Simulation summary

Crystal  Space group  Case  Functional  Remark  Result
MgO  Fm-3m  N on O's site next to Na on Mg's site, charge 0, spin 1, about C2v symmetry, nucleus: O with 5 Mg at 2.02 to 2.12 Å and 1 Na at 2.22 Å, 3.08 Å from the atom with the most spin, mean of 4 alike  r2SCAN on HSE06 geometries  -  ¹⁷O quadrupole coupling constant 1.08 MHz; N↑ − N↓ in the atom's Voronoi cell 0.029 electrons
cubic Y₂O₃  Ia-3  Hf_Y–Ca_Y center, charge +1, spin 1/2, on the Y site with 6 O at a mean 2.28 Å and the Y site with 6 O at a mean 2.28 Å, about C1 symmetry, nucleus: O with 4 Y at 2.25 to 2.33 Å, 2.85 Å from the atom with the most spin  r2SCAN on HSE06 geometries  the sign means little, as η is near 1  ¹⁷O quadrupole coupling constant 1.10 MHz
monoclinic HfO2  P21/c  Si on Hf's site next to interstitial Li, charge 0, spin 1/2, about C1 symmetry, nucleus: O with 1 Si at 1.67 Å and 2 Hf at 2.14 to 2.15 Å, 1.67 Å from the atom with the most spin  r2SCAN on HSE06 geometries  this charge is never the stable one  ¹⁷O quadrupole coupling constant 2.52 MHz; N↑ − N↓ in the atom's Voronoi cell 0.048 electrons
monoclinic ZrO₂  P2₁/c  In_Zr, charge +1, spin 1, about C1 symmetry, nucleus: O with 1 In at 2.08 Å and 2 Zr at 2.08 to 2.12 Å, 2.78 Å from the atom with the most spin  r2SCAN on HSE06 geometries  a lower, rearranged state exists  ¹⁷O quadrupole coupling constant -2.33 MHz; N↑ − N↓ in the atom's Voronoi cell 0.091 electrons
sapphire (Al₂O₃)  -  Hᵢ–Hf_Al center, charge +1, spin 1/2, about C1 symmetry, nucleus: O with 1 H at 1.78 Å and 4 Al at 1.89 to 2.01 Å, 1.78 Å from the atom with the most spin  r2SCAN on HSE06 geometries  this charge is never the stable one  ¹⁷O quadrupole coupling constant 1.52 MHz; N↑ − N↓ in the atom's Voronoi cell 0.113 electrons